DFT results

According to PBEsol, Ca5Zn4Ga in P4/mmm has a K0 of 38 GPa. At the PBEsol level, a neutral tantalum-site vacancy (V_Ta) (4-fold site) in KTaO3 in C2/c, No. 15 (40 atoms per supercell) shows a total spin moment ms of the cell of 1 Bohr magnetons and a maximum site-projected spin moment of 0.620 Bohr magnetons.